Computed values

Calculations on a (110) slab of tetragonal TiRh₂Al₃ intermetallic (space group P4/mmm, tetragonal) (film thickness 8.3 Å) with DFT-HSE06 yield a calculated E_gap of 0.00 eV.
Calculations on a (100) film of cesium cadmium arsenide (CsCdAs) (ca. 9 Å thick, in the ordered crystal's own setting, outermost As sites occupied by Bi) with DFT-HSE06 yield a calculated E_gap of 0.56 eV.
Calculations on hexagonal tantalum molybdenum nitride (Ta₂MoN₃) (space group P-6m2, hexagonal) with HISS yield a calculated E_gap of 0.00 eV.
Calculations on monoclinic Y₈Ag₂Ga intermetallic (space group C2/m, monoclinic) with SCAN+rVV10 yield a calculated E_gap of 0.00 eV.
With DFT-HSE06, we obtain for Ba2Ti2O5 (space group P4/mmm) a calculated E_gap of 0.00 eV.
Calculations on a (001) slab of orthorhombic cobalt phosphoselenide (CoPSe) (space group Pbca, orthorhombic) (film thickness 11.1 Å) with DFT-r2SCAN yield a calculated E_gap of 0.51 eV.
Calculations on a (101) film of Ca₅Ag₄Zn intermetallic (~7 Å thick ({510} of the parent cubic lattice), outermost Ag replaced by Li) with HISS+SOC yield a calculated E_gap of 0.00 eV.
Calculations on monoclinic Sr₃Al₂Sn₄ intermetallic (space group C2/m, monoclinic) with DFT-HSE06 yield a calculated E_gap of 0.00 eV.